{"formula": "Rb2AgVSe4", "sg": "Fddd", "case": "(100) surface, 4.4 Å film", "xc": "r2SCAN+rVV10", "ionization potential (IP) [eV]": 4.13}
{"formula": "(101)-oriented Cs2 I4 Te1 surface", "sg": "I4/mmm", "case": "19.3 Å thick", "xc": "GGA-PBEsol", "ionization potential (IP) [eV]": 4.92}
{"formula": "(110)-oriented thallium hexafluorogermanate surface", "sg": "Fm-3m", "case": "6.0 Å thick", "xc": "r²SCAN", "ionization potential (IP) [eV]": 8.14}
{"formula": "Hf2Ni2AlSb", "sg": "I-42d", "case": "(100) surface, 10.5 Å film", "xc": "r²SCAN", "ionization potential (IP) [eV]": 4.08}
{"formula": "Pb2Bi2S5", "sg": "P-3m1", "case": "sheet, 1 layer", "xc": "r2SCAN+rVV10", "ionization potential (IP) [eV]": 6.33}
{"formula": "YTaN2O", "sg": "Pnma", "case": "(100) surface, 11.4 Å film", "xc": "HSE", "ionization potential (IP) [eV]": 6.10}
{"formula": "Al1 Na1 P2 Se6", "case": "As-for-P substitution in a sheet, As doping level: 7.14%", "xc": "GGA-PBEsol", "ionization potential (IP) [eV]": 6.14}
{"formula": "indium gallium aluminum antimonide In2Ga2AlSb5", "sg": "I-4m2", "case": "(100) slab, 8.9 Å thick", "xc": "GGA-PBEsol", "ionization potential (IP) [eV]": 4.59}
{"formula": "CsCdInP2", "sg": "C2/m", "case": "(100) surface, 13.7 Å film", "xc": "r²SCAN", "ionization potential (IP) [eV]": 3.70}
{"formula": "(11-20)-oriented Mn1 O6 Sr1 Te1 surface", "sg": "P312", "case": "10.2 Å thick", "xc": "r²SCAN", "ionization potential (IP) [eV]": 6.23}
{"formula": "gallium aluminum sulfide GaAlS3", "sg": "Pnma", "case": "(010) slab, 5.3 Å thick", "xc": "HSE", "ionization potential (IP) [eV]": 7.14}
{"formula": "gold indium telluride AuInTe2", "case": "neutral Te-on-In antisite in a sheet, supercell of 32 atoms", "xc": "GGA-PBEsol", "ionization potential (IP) [eV]": 4.76}
{"formula": "(100)-oriented F1 H4 K5 surface", "sg": "Immm", "case": "3.9 Å thick", "xc": "GGA-PBEsol", "ionization potential (IP) [eV]": 3.47}
{"formula": "barium calcium fluoride Ba2CaF6", "sg": "Immm", "case": "(010) slab, 5.9 Å thick", "xc": "HISS", "ionization potential (IP) [eV]": 10.14}
{"formula": "Sn3GeO8", "sg": "Immm", "case": "(010) surface, 9.9 Å film", "xc": "r²SCAN", "ionization potential (IP) [eV]": 7.44}
{"formula": "Mo3 S4 Se6 W2", "sg": "Cm", "case": "two-dimensional crystal, 2-layer-thick film", "xc": "HSE12s", "remark": "doubtful", "ionization potential (IP) [eV]": 5.58}